Simulation summary

When In on Hf's site next to interstitial Cu in monoclinic HfO2 (P21/c) (charge -1, spin 1/2, about C1 symmetry, nucleus: O with 4 Hf at 2.09 to 2.30 Å and 1 Cu at 2.27 Å, 2.27 Å from the atom with the most spin) is calculated with HSE06 (remark: this charge is never the stable one), the principal ¹⁷O hyperfine value (smallest in size) is -38.0 MHz, the principal ¹⁷O hyperfine value (middle in size) is -38.2 MHz, the principal ¹⁷O hyperfine value (largest in size) is -67.3 MHz and the core-polarization part of the isotropic ¹⁷O hyperfine coupling is 7.20 MHz. We ran HSE06 on the N_O-Sc_Zr complex in m-zirconium dioxide (charge -1, spin 1/2, on the O site with 4 Zr at a mean 2.21 Å, about C1 symmetry, nucleus: O with 3 Zr at 2.05 to 2.18 Å, 2.83 Å from the atom with the most spin) (remark: this charge is never the stable one) and found that its principal ¹⁷O hyperfine value (smallest in size) is -2.48 MHz, its principal ¹⁷O hyperfine value (middle in size) is -2.59 MHz, its principal ¹⁷O hyperfine value (largest in size) is -16.9 MHz and its core-polarization part of the isotropic ¹⁷O hyperfine coupling is 3.80 MHz. We ran HSE06 on the C_O-Si_Al complex in corundum (aluminum oxide) (charge 0, spin 1/2, about C1 symmetry, nucleus: O with 4 Al at 1.86 to 1.97 Å, 2.73 Å from the atom with the most spin) and found that its principal ¹⁷O hyperfine value (smallest in size) is -22.3 MHz, its principal ¹⁷O hyperfine value (middle in size) is -22.3 MHz, its principal ¹⁷O hyperfine value (largest in size) is -39.8 MHz and its core-polarization part of the isotropic ¹⁷O hyperfine coupling is 4.23 MHz. We ran HSE06 on Re on Zn's site in wurtzite ZnO (P63mc) (charge +3, spin 1, about C3v symmetry, nucleus: O with 3 Zn at 1.98 to 1.99 Å and 1 Re at 2.10 Å, 2.1 Å from the atom with the most spin) and found that its principal ¹⁷O hyperfine value (smallest in size) is 0.55 MHz, its principal ¹⁷O hyperfine value (middle in size) is 0.55 MHz, its principal ¹⁷O hyperfine value (largest in size) is 5.99 MHz and its core-polarization part of the isotropic ¹⁷O hyperfine coupling is 0.27 MHz. We ran HSE06 on the Sc_Mg-V_Mg complex in rocksalt magnesia (charge +1, spin 1, about C2v symmetry, nucleus: O with 6 Mg at 2.07 to 2.13 Å, 2.95 Å from the atom with the most spin, mean of 2 alike) (remark: HSE06, which gave the structure, may spread the hole too far) and found that its principal ¹⁷O hyperfine value (smallest in size) is 1.50 MHz, its principal ¹⁷O hyperfine value (middle in size) is 1.53 MHz, its principal ¹⁷O hyperfine value (largest in size) is -5.94 MHz and its core-polarization part of the isotropic ¹⁷O hyperfine coupling is 1.97 MHz.